First-principles data

Compound & Symmetry & Case & Theory & Remark & Result \\
\hline
NiPdTe & Pnma, No. 62 & r2SCAN-relaxed structure, b < c < a & DFT-PBEsol & - & ⟨vF⟩ 4.35 ×10⁵ m/s \\
α-aluminum(III) oxide & - & Sb-on-Al substitution, spin magnetic moments of 1 and 0 μB in charge states -1 and -2, respectively & DFT-HSE06 & such values missed their lab check & FWHM at 0 K of the luminescence from hole capture by a centre of charge -2 0.68 eV \\
near-interfacial V_O defect with one H atom added, a-HfO₂ on a-InGa₃Zn₂O₈ & - & 0.7 Å from interface 1 on the amorphous InGa₃Zn₂O₈ side & HISS & one site in one model; a nearby site is lower; a lower state of another sort isn't counted; a lower structure may be missing; the passivant doesn't stay bonded at the defect; its depth differs with its charge; not checked against measurements & detachment energy of hydrogen as a free atom when the Fermi level lies at the valence band edge of amorphous InGa₃Zn₂O₈ 6.56 eV; dissociation energy for release of a free H atom, EF at midgap of a-InGa₃Zn₂O₈ 4.65 eV \\
substitutional P on Al sites at the Σ3 (111)[1-10] STGB in CsCl-structured NiAl & - & segregant areal density 7.04 nm^-2 & LAK + Landauer transport & the same calculation in r2SCAN missed its lab check on pure metals' clean boundaries; may not be converged & impurity-induced excess boundary resistance (resistance × area) 0.799 fΩ m²; resistance-area product 1.52 fΩ m²; average electron reflection coefficient 62.1 %; Landauer conductance per unit cross-sectional area 0.4092 ×10¹⁵ S/m² \\
second intermediate in the aqueous cleavage of the Si-O bond of SiF2-O in the ring SiF2O(SiH2O)2 (a cluster model of strained SiO2) by water & - & 3 further explicit waters, in pure water, associative path; at this point: adduct & ωB97M-V/SMD//B3LYP-D4 & - & Wiberg index of the scissile Si–O bond to the leaving group 0.54; intrinsic atomic orbital partial charge on the central silicon atom 1.96 e; IAO partial charge of the leaving oxygen atom -1.02 e \\
gaseous TiCpF & - & name: (cyclopentadienyl)fluorotitanium & ωB97M-V without VV10//ωB97X-D3(BJ) & not checked against measurements & mean static electronic polarizability volume α′ 12.9 Å³ \\
reaction Ti(CH3CH(CH3)O)3(NH2)* → Ti(CH3CH(CH3)O)3* + NH2* on N/Ti-terminated TiN(100) & - & - & RPBE//rev-vdW-DF2 & - & forward barrier Ea,fwd, referenced to the adsorbed reactant 1.36 eV \\
glassy InGaZnO₄ & - & Ga atom (bonded to 4 O; 3.29 Å from the defect) at an O vacancy holding one H (charge -1; as H on metal; the missing O was bonded to 1 In, 1 Ga and 1 Zn; nearest metals In at 1.6 Å, Ga at 1.7 Å, Zn at 2.5 Å, Zn at 2.7 Å and Ga at 3.7 Å) & DFT-r2SCAN & not checked against measurements; a learned potential made the glass; metals trap two of the electrons, and in HSE06 such forms are almost never as stable as charge +1; without the cell's charged background, about 0.2 eV higher per unit of positive charge; with the core hole its sign may differ & Ga 1s XPS binding energy shift (initial-state approximation) referenced to the mean of all Ga sites in the defect-free film -0.16 eV; initial-state gallium 1s core-electron binding energy minus that of the same atom without the defect 0.10 eV \\
amorphous phase of In-Ga-Zn-O with 5:1:6 cation stoichiometry & - & Zn atom (bonded to 4 O; 3.93 Å from the defect) at an O vacancy holding one H (charge +1; as H on metal; the missing O was bonded to 4 In; nearest metals In at 1.9 Å, In at 2.3 Å, In at 2.3 Å, In at 2.4 Å and In at 3.8 Å) & LAK on r2SCAN geometries & such values missed their lab check; a learned potential made the glass & ⁶⁷Zn quadrupole coupling C_Q (eQV_zz/h) 14.1 MHz \\
amorphous In-Ga-Zn oxide (In:Ga:Zn = 1:1:2) & - & In atom (bonded to 6 O at 2.07 to 2.38 Å), defect-free, quenched sample 6 & DFT-r2SCAN & such values missed their lab check, which had only other elements; a learned potential made the glass & ¹¹⁵In C_Q -267 MHz; electric field gradient asymmetry parameter 0.88 \\
(101) face of alpha-cristobalite SiO₂ carrying 4.9 hydroxyls per square nanometre as single silanols & - & N atom (in a molecule with no bond to the surface; bonded to 2 C and Sn; accepting an H bond from O; one of 3 alike) of intact adsorbed Sn(NMe2)4, areal coverage of 0.61 per square nanometer & r2SCAN+rVV10 & - & d_N-C 1.47 angstrom; d_N-Sn 2.07 angstrom; H···A distance as acceptor A in O–H···A 1.68 angstrom; height h above the top non-H atom of the adsorbate-free slab 1.9 angstrom \\
HfO₂ (Pca2₁) doped with Sn at 25% of the cation sublattice & - & cell relaxed to zero stress, single Hf₂₄Sn₈O₆₄ SQS, all units switched together through Pbcm, oxygen penetrating the cation planes & HSE06 on r2SCAN+rVV10 geometries & - & calculated electronic band gap (at the transition state) 4.6 eV \\
(100) surface of δ-ZnCl₂ & - & reaction Zn(acac)2* → Zn vacancy + Zn(acac)2(g) at a top Zn atom (originally bonded to 4 Cl), 1.82 nm² surface cell & r2SCAN+rVV10 & not checked against measurements & etch product desorption energy 1.85 eV \\
wurtzite Al0.75Sc0.25N with La on 16.7% of the cation sites & - & stress-free, one quasi-random Al28Sc12La8N48 cell & r2SCAN+rVV10 & - & mean Born effective charge of Al, ⊥ c 2.66 e; mean transverse (Born) effective charge Z*T of Al for displacement and polarization along c 2.74 e; mean Born effective charge of La, ⊥ c 3.88 e; mean transverse (Born) effective charge Z*T of La for displacement and polarization along c 3.88 e; mean Born effective charge of Sc, ⊥ c 3.10 e; mean transverse (Born) effective charge Z*T of Sc for displacement and polarization along c 3.33 e \\
wurtzite ZnO & P63mc & Ge on Zn's site, charge +2 & DFT-r2SCAN & - & on-site force constant of Ge along the softest direction 33.0 eV/Å²; intermediate principal on-site spring constant k_mid of germanium 34.7 eV/Å²; maximum principal value of the onsite force-constant tensor Φii of the germanium atom 34.7 eV/Å² \\
clean W(110) & - & ordered monolayer of the phosphonic acid C12H11O3P (R-PO(OH)2 → RPO3H* + ½ H2, R = biphenyl-4-yl), Γ = 4.04 molecules nm⁻², 2/cell & optB88-vdW on rev-vdW-DF2 geometries & this kind of calculation missed its lab check; such changes were mostly too negative; noisy by about 0.05 eV & work function difference (coated minus uncoated) -2.74 eV \\
Mo(110) carrying one adatom & - & reaction Mo(hfac)2* + Hhfac(g) → Mo(hfac)3* + 0.5 H2(g) at the added Mo atom (originally bonded to 4 Mo), 1.75 nm² surface cell & rev-vdW-DF2//r2SCAN+rVV10 & not checked against measurements; a state may be metastable; crowded by its periodic images; its electronic state is in doubt & ligand uptake energy (negative = exothermic) -2.55 eV \\
β-Si3N4(0001) with 6.0 NH2 and 6.0 NH per nm² & - & band of the bend of NH bonded to two Si (the 3rd highest in wavenumber of 3 such; one mode per cell) at the reacting site after the step N-H* + SiMe3Cl → N-SiMe2Cl* + CH4, 1.5 nm² cell & r2SCAN+rVV10 & not checked against measurements; the product may have lower forms & out-of-plane IR intensity per cell 0.6 km/mol \\
BSG oxide with a 4:15 B-to-Si atomic ratio (simulation cell Si₃₀B₈O₇₂) & - & one H2 molecule, at the bottleneck of one simulation cell, within a ring of 6 Si, 2 B and 8 O, centered 2.05 Å from the nearest atom of the unperturbed glass, shortest contact H···O 2.11 Å & r2SCAN+rVV10 & not checked against measurements; the glass is a bond-switching model & permeation activation energy EP (maximum along the most favorable pathway through the glass, measured from the free gas) 0.41 eV; Ea for diffusion (highest transition state on the easiest route through the glass vs. the most stable site) 0.52 eV; change in the permeation barrier due to zero-point motion 0.11 eV \\
Be–Co pair (neutral atoms, isolated) & - & zero of energy at infinitely separated atoms, lowest electronic state obtained & scalar-relativistic CCSD(T) & not checked against measurements & interaction potential at an internuclear distance of 0.1 Å 7790.3 eV; interaction potential at an internuclear distance of 0.125 Å 5448.1 eV; interaction potential at an internuclear distance of 0.15 Å 3989.1 eV; interaction potential at an internuclear distance of 0.2 Å 2304.0 eV; interaction potential at an internuclear distance of 0.25 Å 1416.8 eV; interaction potential at an internuclear distance of 0.3 Å 917.7 eV \\
dinickel silicide & Pnma, No. 62 & randomly located nickel vacancy defects (V_Ni), concentration 9% on the nickel sublattice, 6.2 per 100 sites overall, frozen ions, orientationally averaged & LDA + Kubo-Greenwood on PBEsol geometries & not checked against measurements & residual electrical resistivity 55.7 μΩ·cm; concentration-normalised residual resistivity of the defects 8.9 μΩ cm per % of sites \\
carborundum & P6₃mc, No. 186 & lattice Si atom given an initial recoil energy, one simulation of a 24.8 eV primary knock-on atom with 4 bonds to C on one of the crystallographically distinct 4H sites, supercell of 192 atoms at 0 K, launched away from one bonding partner roughly 3° off their axis, 69° from the direction to a bonded atom and 69° from the c axis, along a line missing the carbon atom 3.2 Å ahead by 1.6 Å & r2SCAN molecular dynamics & - & displacement of the primary knock-on atom from its lattice site at 3.45 fs 0.44 angstrom; displacement of the primary knock-on atom from its lattice site at 5.18 fs 0.66 angstrom; displacement of the primary knock-on atom from its lattice site at 7.87 fs 0.98 angstrom; displacement of the primary knock-on atom from its lattice site at 11.68 fs 1.39 angstrom; displacement of the primary knock-on atom from its lattice site at 17.05 fs 1.87 angstrom; displacement of the primary knock-on atom from its lattice site at 25.52 fs 2.40 angstrom \\
orthorhombic palladium monosilicide & - & no grain boundaries, completely diffuse surface scattering, orientation average & r2SCAN + a Boltzmann size-effect model & not checked against measurements; its bulk resistivity comes from a calculation that missed its lab check & square-wire resistivity at 295 K and 5 nm linewidth 43.5 μΩ·cm; square-wire resistivity at 295 K and 10 nm linewidth 29.1 μΩ·cm; square-wire resistivity at 295 K and 20 nm linewidth 21.8 μΩ·cm; square-wire resistivity at 295 K and 50 nm linewidth 17.7 μΩ·cm \\
clean Ru(0001) & - & reaction C4H7O2* → C4H7O* + O* at a full inhibitor layer of butanoic acid (bound by nPrCOOH → C4H7O2* + ½ H2; 6.3 per nm²), 1.57 nm² supercell & r2SCAN+rVV10 & this method missed its lab check on layers' densities and losses & activation energy 1.57 eV \\
gas-phase reaction Al(Me-amd)(CH3)2 → Al(CH3)3 + CH3NCNCH3 & - & Me-amd: N,N'-dimethylacetamidinate & r2SCAN-D4//PBE0-D3(BJ) & not checked against measurements & enthalpy of reaction at 298 K 263.0 kJ mol⁻¹ \\
monoclinic (P21/c) ZrO₂ with Y on 6.25% and Ti on 3.12% of cation sites and compensating vacancies on 1.56% of O sites & - & fully relaxed, single Zr₂₉Y₂TiO₆₃ SQS & DFT-HSE06 & not checked against measurements & min(apc, bpc, cpc) 5.173 angstrom; intermediate pseudocubic lattice constant 5.202 angstrom; pseudocubic long-axis length 5.326 angstrom \\
elemental silicon & - & interstitial C complexed with substitutional Sb, charge -1, Cs symmetry, local vibrational mode: the 2nd highest of 3 & DFT-r2SCAN & - & change in harmonic wavenumber when the defect's carbon-12 atom is replaced by carbon-13 -25.4 cm-1; ²⁸Si→³⁰Si isotope shift of the harmonic frequency for one Si atom 1.79 Å from the defect's C -4.5 cm-1 \\
gaseous RhCp(OH2) & - & name: aqua(cyclopentadienyl)rhodium & ωB97M-V//ωB97X-D3(BJ) & - & cation energy change on optimisation from the neutral molecule's geometry -0.36 eV; anion total energy change from the neutral's equilibrium geometry to its own (a weakly bound complex of fragments) -0.26 eV \\
the aqueous equilibrium [VO2(OH)2]⁻ + H3PO4 ⇌ [VO2(H2PO4)(OH)]⁻ + H2O & - & ligand, in any protonation state: phosphate & PBE0-D3(BJ)/SMD//B3LYP-D4 with no outer waters & not checked against measurements, and ωB97M-V/SMD's mean absolute error on binding constants is 8.1 log units & logarithm of the equilibrium constant (log_10 K) at 25 °C 4.7 \\
amorphous GaZnO_x (Ga/Zn = 1/1) & - & Ga atom (bonded to 4 O; 2.68 Å from the defect) at an O vacancy holding one H (charge +1; as H on metal; the missing O was bonded to 3 Ga; nearest metals Ga at 1.7 Å, Ga at 2.0 Å, Ga at 2.7 Å, Zn at 3.2 Å and Zn at 3.2 Å) & DFT-r2SCAN & not checked against measurements; a learned potential made the glass; without the cell's charged background, about 0.2 eV higher per unit of positive charge; with the core hole its sign may differ & Ga 1s XPS binding energy shift (initial-state approximation) referenced to the mean of all Ga sites in the defect-free film 0.03 eV; initial-state gallium 1s core-electron binding energy minus that of the same atom without the defect -0.15 eV \\
clean Cu(111) vs. amorphous SiO₂ with 4.1 OH/nm² & - & initial uptake of methoxo(methyl)bis(methylcyclopentadienyl)hafnium after the inhibitor butanethiol (100 Pa; a layer with a one-molecule gap in each cell wherever it stays), precursor partial pressure 10 Pa & transition-state theory on optB88-vdW//r2SCAN+rVV10 (no better than guessing on published processes) & r2SCAN+rVV10 missed its lab check on sticking probabilities; first steps on ideal surfaces, not a film's selectivity; one patch of a glass that a learned potential made; the limits are for a further step that takes 1 s or no time; the reference surface relaxed to a lower form; the slab has a lower form; this approach missed its lab check on selectivity; uptake on Cu(111) is rough & lower limit of log_10[R_uptake(Cu(111))/R_uptake(SiO₂)] at 250 °C -27.5; upper limit of log10 of the uptake rate on Cu(111) over that on SiO₂ at 250 °C -25.7 \\
a-In-Ga-O (In:Ga = 1:5) containing an F_i defect & - & site of a twofold-coordinated fluoride anion at charge -1, F–Ga distances of 2.03 and 2.09 Å, Fermi energy at the conduction band edge, with respect to ½F₂ & HISS & a learned potential made the glass; not checked against measurements; one site in one model & defect formation energy E^f[X^q] for q = -1 -3.67 eV \\